DFT results

Calculations on the aqueous species Rh(C2O4)(H2O)4⁺ (octahedral, singlet, ligand bound by 2 carboxyl O; ligand, in any protonation state: oxalate) with ωB97M-V/SMD//B3LYP-D4 with no outer waters yield a net atomic charge of rhodium from intrinsic atomic orbitals of 1.39 e, an IAO partial charge summed over the oxalate ligand of -1.27 e, an average intrinsic atomic orbital (IAO) charge per coordinated water molecule of 0.22 e and a q_IAO(most positive H) of 0.452 e.
With LAK on r2SCAN geometries, we obtain for an O atom (bonded to 2 Ga and 2 Zn; 3.79 Å from the defect) at an O vacancy holding one H (charge -1; as H on metal; the missing O was bonded to 1 In, 1 Ga and 2 Zn; nearest metals Zn at 1.6 Å, Zn at 1.8 Å, Ga at 2.2 Å, In at 2.3 Å and Zn at 2.6 Å) in In-Ga-Zn oxide (amorphous, 1:3:6 metal atomic ratio) (remark: such values missed their lab check; a learned potential made the glass; it may ionize in a larger cell; metals trap two of the electrons, and in HSE06 such forms are almost never as stable as charge +1) a ¹⁷O quadrupolar coupling constant C_Q of 4.16 MHz.
Calculations on wurtzite CdSe (P6₃mc) in which 1.39% of the Cd sites hold In, a dopant density of 2.4×10²⁰ cm⁻³ (neutral dopants in a periodic supercell, lattice constants fixed at the undoped r2SCAN+rVV10 values, without SOC) with r2SCAN meta-GGA (remark: the same calculation in HSE06 missed its lab check) yield an optical band gap widening of the undoped host with the same number of electrons in the rigid-band model of 0.905 eV, an optical mass for the same number of electrons added to the frozen bands of the undoped host of 0.260 m_e and an unscreened plasma energy of the undoped host in the rigid-band approximation at the same electron concentration of 1.14 eV.
With r2SCAN on HSE06 geometries, we obtain for a substitutional Al impurity at the Si site in zircon-type ZrSiO4 (charge +1, spin 1, about C2 symmetry, nucleus: O with 1 Al at 1.79 Å and 2 Zr at 2.23 to 2.38 Å, with the most spin, mean of 2 alike) (remark: a lower, rearranged state exists; in a test radical the isotropic part was over 25% off the all-electron value) a ¹⁷O isotropic hyperfine coupling constant of -41.3 MHz and an A_dip(¹⁷O) (A∥ = A_iso + 2A_dip) of -51.5 MHz.
With optB86b-vdW on r2SCAN geometries, we obtain for vacancy-assisted Cu migration in RhSi (space group Pnma, no. 62) (substitutional on the Si site, paired with a Si vacancy, b < a < c setting, chemical potentials limited by the elemental phases or spontaneous vacancy formation, competing compounds neglected) (remark: the same calculation in r2SCAN missed its lab check; diffusion in real samples may be far faster) a diffusion activation energy at the equilibrium vacancy concentration under Rh-rich conditions of 1.83 eV and a diffusion activation energy at the equilibrium vacancy concentration under Si-rich conditions of 3.40 eV.
With HSE06 hybrid DFT, we obtain for Ga on Si's site next to S on C's site in 4H-SiC (space group P63mc) (in its lowest form at each charge) (remark: its two charges lie on unlike sites or axes; not checked against measurements) an ε(+1/0) − E_VBM at ΔV/V = -1.5% (hydrostatic) of 2.921 eV, an ε(+1/0) − E_VBM at ΔV/V = +1.5% (hydrostatic) of 2.883 eV, a (+1/0) charge transition level above the VBM at -2% biaxial strain in the (001) plane of 2.928 eV, a (+1/0) charge transition level above the VBM at +2% biaxial strain in the (001) plane of 2.657 eV, a defect level E(+1/0) − Ev in the most stable orientation, uniaxially stressed along [100] to -1% strain of 2.852 eV and a defect level E(+1/0) − Ev in the most stable orientation, uniaxially stressed along [100] to +1% strain of 2.842 eV.
With BEEF-vdW on rev-vdW-DF2 geometries, we obtain for an ordered monolayer of the silanetriol C11H24O3Si (O-H* + R-Si(OH)3 → O-Si(OH)2R* + H2O, R = undec-10-enyl) on α-Al2O3(0001) hydroxylated to 15.3 bridge-bonded OH per nm² (coverage 3.41 molecules nm⁻², 2 per surface cell) (remark: not checked against measurements; the silanes aren't cross-linked) a monolayer formation energy per molecule from the uncoated substrate and the vapor (negative values favorable) of -0.60 eV.
Calculations on an O atom (neighbours Ga at 1.89 Å (which has 4 O), In at 2.13 Å (5 O), In at 2.19 Å (6 O)) in amorphous In-Ga-Zn oxide (In:Ga:Zn = 10:1:1) (defect-free, quenched sample 5, 1 eV broadening, energy scale calibrated to ZnO's measured peak) with r2SCAN with a full core hole (remark: such values missed their lab check; a learned potential made the glass) yield an O K-edge absorption onset at a cross section of 0.25 Mb of 531.55 eV, a spectral centroid Ec of the oxygen K-edge absorption in the range 528 to 548 eV of 538.21 eV, a X-ray absorption peak energy Ep (O K edge, 1st of 3 peaks) of 533.3 eV, an energy of the 2nd of 3 peaks in the O K-edge XANES of 537.6 eV and a position of the 3rd of 3 oxygen K-edge X-ray absorption peaks of 545.5 eV.
With r2SCAN+rVV10, we obtain for the band of the bend of OH bonded to Hf and Zr (the lower in wavenumber of 2 such; one mode per cell) at the reacting site after the step Hf-O-H* + Zr(NMe2)4 → Hf-O-Zr(NMe2)3* + HNMe2 (earlier: HfCl4 binds at O-H and loses Cl as HCl, then H2O replaces the grafted group's Cl with OH, releasing HCl (three times)) on (101)-oriented alpha-cristobalite SiO2 with 4.9 Q3 Si-OH surface sites per nm² (simulation cell of 1.6 nm²) (remark: not checked against measurements; the product may have lower forms) an IR intensity per cell from the dynamic dipole normal to the surface of 37 km/mol.
Calculations on an O atom (bonded to 3 Al at 1.84 to 1.86 Å; 2.7 Å from the defect's centre; 5.0 Å into the amorphous Al2O3 from the interface at the Ga face (0001) of Al0.25Ga0.75N) at an O vacancy (charge +2; 3.6 Å into the amorphous Al2O3 from the interface at the Ga face (0001) of Al0.25Ga0.75N) in a stack of Al0.25Ga0.75N(0001)–Al2O3 interface structure with HSE06 ΔSCF (remark: atoms' shifts narrowly missed their lab check; one small model of the interface; the glass has partly ordered; includes a wider rearrangement of the stack) yield a ΔBE(O 1s) vs. the interior mean of defect-free amorphous Al2O3 of 1.04 eV.
With r2SCAN+rVV10, we obtain for the reaction Zr-O + H2S → Zr-SH + H-O of one molecule with one Zr-O bond in amorphous-phase ZrO2 (single 2.01 Å bond picked for low TS energy, attacked Zr 6-fold coordinated by O, leaving O 3-fold coordinated by Zr with its other bonds at 99° and 151° to this one) (remark: a learned potential made the glass; other bonds change too) a zero-point vibrational energy correction for the pre-reactive complex with respect to the separated molecule and glass of 0.11 eV.
With DD-PBE0 on HSE06 geometries, we obtain for a substitutional Mn impurity at the Al site in wurtzite AlN (space group P63mc, no. 186) (charge +1, spin 3/2, about Cs symmetry, nucleus: Mn with 4 N at 1.87 to 1.90 Å, part of the defect and with the most spin) (remark: not checked against measurements) a ⁵⁵Mn NQCC (eQV_zz/h) of 74.2 MHz.
Calculations on a Zn atom (neighbours O at 1.87, 1.95, 1.97 and 2.04 Å; nearest metal Ga at 2.95 Å; 4.42 Å from the defect) at an O vacancy holding one H (charge 0; as H on metal; the missing O was bonded to 3 Ga; nearest metals Ga at 1.7 Å, Ga at 2.0 Å, Ga at 2.0 Å, Zn at 3.5 Å and Ga at 3.5 Å) in amorphous Ga-Zn mixed oxide with a molar Ga-to-Zn ratio of 2:1 with HSE06 on r2SCAN geometries (remark: not checked against measurements; a learned potential made the glass; the isotropic part lacks core polarization; this form is never the stable one in HSE06) yield an isotropic part of the ⁶⁷Zn hyperfine interaction of 16.3 MHz, a smallest-magnitude principal value of the ⁶⁷Zn hyperfine tensor of 15.3 MHz, a ⁶⁷Zn hyperfine principal value (intermediate in magnitude) of 15.7 MHz and a principal ⁶⁷Zn hyperfine coupling constant of largest magnitude of 17.7 MHz.
With rev-vdW-DF2, we obtain for the surface step Ti(CH3)Cl3* + SiH3* → Ti(CH3)Cl2* + SiH3Cl* on the Si/Ti-terminated (0001) face of Ti5Si3 (remark: this method missed its lab check; the program warned about an electronic state; a lower minimum lies just before the saddle; no saddle was found on the path) a peak energy of the proposed reaction pathway with respect to the separately adsorbed reactants of 1.15 eV.
Calculations on zinc blende AlN co-doped with 4.17% Sr and 4.17% Hf on the cation sites (zero stress, one Al44Sr2Hf2N48 special quasirandom structure (SQS)) with DFT (PBEsol) (remark: not checked against measurements) yield an energy relative to the wurtzite phase of 68.9 meV per formula unit.
Calculations on the NbOI2-type TiOCl2 monolayer (in a form with the cell's two metals shifted opposite ways, on its own relaxed lattice) with r2SCAN+rVV10 (remark: not checked against measurements) yield an E_tot − E_tot(polar) of -2.12 meV per 8-atom cell.